1. MgPd₁₅Sb₄ (#123): r²SCAN resistivity times mean free path along worst axis 40.5 ×10⁻¹⁶ Ω m²
2. Hf₂Ir₅Ga (#55): r²SCAN permittivity at 633 nm (ε1) 14, permittivity at 633 nm (ε2) 20
3. CsAsBrF₃ (#2): r²SCAN calculated band gap 4.58 eV
4. Zr₄AuInC₂ (#187): r²SCAN states at the Fermi level 0.50 per eV per atom
5. CrV₂S₄ (#12): r²SCAN shear modulus 61.9 GPa, Young's modulus 149 GPa, Poisson ratio 0.20, density 4.08 g/cm³, hydrostatic bulk modulus 83.5 GPa, universal anisotropy index 0.23
6. Sr₂MnNpO₆ (#14): r²SCAN+U electron mass (at 10° from c) 5.8 m_e, electron mass (along b) 6.8 m_e, electron mass (at 10° from the normal to the bc plane) 6.9 m_e
7. V₂Rh₃Pd₃ (#47): r²SCAN mean Bader charge (V) 1.28 e, mean Bader charge (Rh) -0.42 e, mean Bader charge (Pd) -0.43 e
8. K₇Cu₃O₈ (#2): r²SCAN energy above hull 3 meV/atom, cohesive energy 3.46 eV/atom, density 3.13 g/cm³
9. Tl₂Sr₃I₈ (#12): r²SCAN shifted to the HSE06 gap with spin–orbit coupling refractive index at long wavelengths 1.95, electronic permittivity 3.80, refractive index at 589 nm 2.03, birefringence at long wavelengths 0.047, birefringence at 589 nm 0.060, Abbe number 16
10. PdZrF₆ (#225): r²SCAN gap slope with pressure -4.3 meV/GPa, calculated gap slope with log volume 0.35 eV, calculated least direct gap slope with log volume 0.34 eV, log moment slope with log volume 0.02, hydrostatic bulk modulus 81.9 GPa
11. SbAsTeSe₂ (#160): r²SCAN+rVV10 hole mass (in the ab plane) 0.27 m_e, hole mass (along c) 0.22 m_e
12. CaAuSb (#160): r²SCAN+rVV10 states at Fermi level with spin-orbit coupling 0.17 per eV per atom
13. aluminum (#189): r²SCAN electrons per atom (filled shells, Al 3p) 2.0, band centre from the Fermi level (filled shells, Al 3p) -4.50 eV
14. ZnSnSbP (Cc): r²SCAN+rVV10 volume 26.3 Å³/atom
15. VMoNi2 (P4/mmm): r²SCAN quadrupole coupling size (Mo) 0.514 MHz, highest NQR line (Mo) 0.154 MHz, field gradient Vzz (Ni) -0.43 ×10²¹ V/m², field gradient's asymmetry (Ni) 0.14, quadrupole coupling size (Ni) 1.69 MHz, highest NQR line (Ni) 0.847 MHz
16. ordered ScAs₀.₂P₀.₈ (#87): r²SCAN band centre from the Fermi level (filled shells, P 3p) -2.60 eV